Calculations on the polar Pca2₁ phase of HfO₂ with 3.12 cat.% Ba and compensating vacancies on 1.56% of O sites (-3% biaxial strain relative to the polar phase's (111) plane, lowest-energy orientation for this phase, one Hf₃₁BaO₆₃ SQS cell) with r²SCAN+rVV10 (remark: not checked against measurements) yield a ΔE vs. polar Pca21 film of 0.0 meV per formula unit.
With LDA, we obtain for polar orthorhombic (Pca21) ZrO2 with Sc on 6.25% of the cation sites and compensating vacancies on 1.56% of the O sites (clamped to the polar phase's (001) plane at -1% biaxial strain, in its own lowest orientation, one quasi-random Zr30Sc2O63 cell) (remark: not checked against measurements) a ΔE vs. polar Pca21 film of 0.0 meV per formula unit.
With PBEsol, we obtain for polar orthorhombic (Pca21) ZrO2 with Ca on 3.12% of the cation sites and compensating vacancies on 1.56% of the O sites (clamped to the polar phase's (001) plane at 0% biaxial strain, in its own lowest orientation, one quasi-random Zr31CaO63 cell) (remark: not checked against measurements) a ΔE vs. polar Pca21 film of 0.0 meV per formula unit.
With PBEsol, we obtain for tetragonal (P42/nmc) HfO2 with Sr on 3.12% of the cation sites and compensating vacancies on 1.56% of the O sites (clamped to the polar phase's (111) plane at -3% biaxial strain, in its own lowest orientation, one quasi-random Hf31SrO63 cell) (remark: the same calculation in r2SCAN+rVV10 missed its lab check; the tetragonal cell is distorted, and is tetragonal only on average) a ΔE vs. polar Pca21 film of -4.2 meV per formula unit.
Calculations on orthorhombic Hf₀.₅Zr₀.₅O₂ (space group Pbca, antipolar) (-3% biaxial strain relative to the polar phase's (001) plane, lowest-energy orientation for this phase, one Hf₁₆Zr₁₆O₆₄ SQS cell) with r²SCAN+rVV10 (remark: not checked against measurements) yield a ΔE vs. polar Pca21 film of -94.9 meV per formula unit.
Calculations on orthorhombic ZrO₂ (space group Pbca, antipolar) (-3% biaxial strain relative to the polar phase's (001) plane, lowest-energy orientation for this phase) with PBEsol (remark: not checked against measurements) yield a ΔE vs. polar Pca21 film of -83.9 meV per formula unit.
With r²SCAN+rVV10, we obtain for O-deficient, Gd-doped monoclinic Hf₀.₅Zr₀.₅O₂ (P21/c), 6.25% of cation sites holding Gd and 1.56% of O sites empty for charge neutrality (-1% biaxial strain relative to the polar phase's (001) plane, lowest-energy orientation for this phase, one Hf₁₅Zr₁₅Gd₂O₆₃ SQS cell) (remark: not checked against measurements) a ΔE vs. polar Pca21 film of -11.3 meV per formula unit.
With r²SCAN, we obtain for antipolar orthorhombic (Pbca) HfO2 (clamped to the polar phase's (101) plane at -1% biaxial strain, in its own lowest orientation) (remark: not checked against measurements) a ΔE vs. polar Pca21 film of -20.2 meV per formula unit.
With LDA, we obtain for O-deficient, La-doped monoclinic Hf₀.₅Zr₀.₅O₂ (P21/c), 6.25% of cation sites holding La and 1.56% of O sites empty for charge neutrality (-2% biaxial strain relative to the polar phase's (001) plane, lowest-energy orientation for this phase, one Hf₁₅Zr₁₅La₂O₆₃ SQS cell) (remark: not checked against measurements) a ΔE vs. polar Pca21 film of -5.1 meV per formula unit.
Calculations on antipolar o-ZrO₂ (Pbca) with Si substituted at 6.25% of the cation sites (+1% biaxial strain relative to the polar phase's (111) plane, lowest-energy orientation for this phase, one Zr₃₀Si₂O₆₄ SQS cell) with LDA (remark: not checked against measurements; the polar phase is strongly distorted) yield a ΔE vs. polar Pca21 film of 30.8 meV per formula unit.
Calculations on cerium-doped tetragonal-phase Hf₀.₅Zr₀.₅O₂ (P42/nmc), doping level 6.25% of cation sites (-2% biaxial strain relative to the polar phase's (001) plane, lowest-energy orientation for this phase, one Hf₁₅Zr₁₅Ce₂O₆₄ SQS cell) with r²SCAN (remark: the same calculation in r2SCAN+rVV10 missed its lab check) yield a ΔE vs. polar Pca21 film of 38.5 meV per formula unit.
Calculations on antipolar orthorhombic Pbca Hf₀.₅Zr₀.₅O₂ with a magnesium cation fraction of 3.12% and a compensating oxygen-vacancy concentration of 1.56% of O sites (0% biaxial strain relative to the polar phase's (111) plane, lowest-energy orientation for this phase, one Zr₁₆Hf₁₅MgO₆₃ SQS cell) with r²SCAN (remark: not checked against measurements) yield a ΔE vs. polar Pca21 film of -8.6 meV per formula unit.
With LDA, we obtain for antipolar orthorhombic Pbca Hf₀.₅Zr₀.₅O₂ with a scandium cation fraction of 6.25% and a compensating oxygen-vacancy concentration of 1.56% of O sites (+1% biaxial strain relative to the polar phase's (111) plane, lowest-energy orientation for this phase, one Hf₁₅Zr₁₅Sc₂O₆₃ SQS cell) (remark: not checked against measurements) a ΔE vs. polar Pca21 film of -10.5 meV per formula unit.
Calculations on the polar Pca2₁ phase of ZrO₂ with 6.25 cat.% Y and compensating vacancies on 1.56% of O sites (0% biaxial strain relative to the polar phase's (001) plane, lowest-energy orientation for this phase, one Zr₃₀Y₂O₆₃ SQS cell) with LDA (remark: not checked against measurements) yield a ΔE vs. polar Pca21 film of 0.0 meV per formula unit.
Calculations on antipolar orthorhombic (Pbca) ZrO2 with Mg on 3.12% of the cation sites and compensating vacancies on 1.56% of the O sites (clamped to the polar phase's (001) plane at +1% biaxial strain, in its own lowest orientation, one quasi-random Zr31MgO63 cell) with HSE06 on r²SCAN+rVV10 geometries (remark: not checked against measurements) yield a ΔE vs. polar Pca21 film of -6.6 meV per formula unit.
With r²SCAN+rVV10, we obtain for antipolar orthorhombic Pbca ZrO₂ with an aluminum cation fraction of 6.25% and a compensating oxygen-vacancy concentration of 1.56% of O sites (+2% biaxial strain relative to the polar phase's (111) plane, lowest-energy orientation for this phase, one Zr₃₀Al₂O₆₃ SQS cell) (remark: not checked against measurements; the polar phase is strongly distorted) a ΔE vs. polar Pca21 film of 36.1 meV per formula unit.
Calculations on antipolar orthorhombic Pbca Hf₀.₅Zr₀.₅O₂ with an yttrium cation fraction of 6.25% and a compensating oxygen-vacancy concentration of 1.56% of O sites (-1% biaxial strain relative to the polar phase's (111) plane, lowest-energy orientation for this phase, one Hf₁₅Zr₁₅Y₂O₆₃ SQS cell) with r²SCAN (remark: not checked against measurements) yield a ΔE vs. polar Pca21 film of -9.8 meV per formula unit.
With r²SCAN+rVV10, we obtain for antipolar orthorhombic Pbca HfO₂ with a calcium cation fraction of 3.12% and a compensating oxygen-vacancy concentration of 1.56% of O sites (0% biaxial strain relative to the polar phase's (001) plane, lowest-energy orientation for this phase, one Hf₃₁CaO₆₃ SQS cell) (remark: not checked against measurements) a ΔE vs. polar Pca21 film of -16.4 meV per formula unit.
With r²SCAN, we obtain for antipolar orthorhombic (Pbca) ZrO2 with Sr on 3.12% of the cation sites and compensating vacancies on 1.56% of the O sites (clamped to the polar phase's (111) plane at -1% biaxial strain, in its own lowest orientation, one quasi-random Zr31SrO63 cell) (remark: not checked against measurements) a ΔE vs. polar Pca21 film of -14.1 meV per formula unit.
With PBEsol, we obtain for polar orthorhombic (Pca21) HfO₂ with Ce on 6.25% of the cation sites (+2% biaxial strain relative to the polar phase's (111) plane, lowest-energy orientation for this phase, one Hf₃₀Ce₂O₆₄ SQS cell) (remark: not checked against measurements) a ΔE vs. polar Pca21 film of 0.0 meV per formula unit.
With LDA, we obtain for silicon-doped tetragonal-phase Hf₀.₅Zr₀.₅O₂ (P42/nmc), doping level 6.25% of cation sites (-1% biaxial strain relative to the polar phase's (111) plane, lowest-energy orientation for this phase, one Hf₁₅Zr₁₅Si₂O₆₄ SQS cell) (remark: the same calculation in r2SCAN+rVV10 missed its lab check; the tetragonal cell is distorted, and is tetragonal only on average) a ΔE vs. polar Pca21 film of -38.8 meV per formula unit.
With PBEsol, we obtain for non-polar orthorhombic (Pbcn) HfO2 with Al on 6.25% of the cation sites and compensating vacancies on 1.56% of the O sites (clamped to the polar phase's (001) plane at -1% biaxial strain, in its own lowest orientation, one quasi-random Hf30Al2O63 cell) (remark: not checked against measurements) a ΔE vs. polar Pca21 film of 44.9 meV per formula unit.
With LDA, we obtain for antipolar o-Hf₀.₅Zr₀.₅O₂ (Pbca) with Ti substituted at 6.25% of the cation sites (+1% biaxial strain relative to the polar phase's (111) plane, lowest-energy orientation for this phase, one Hf₁₅Zr₁₅Ti₂O₆₄ SQS cell) (remark: not checked against measurements) a ΔE vs. polar Pca21 film of -8.0 meV per formula unit.
With r²SCAN, we obtain for antipolar orthorhombic (Pbca) ZrO2 with Gd on 6.25% of the cation sites and compensating vacancies on 1.56% of the O sites (clamped to the polar phase's (001) plane at +1% biaxial strain, in its own lowest orientation, one quasi-random Zr30Gd2O63 cell) (remark: not checked against measurements) a ΔE vs. polar Pca21 film of -6.7 meV per formula unit.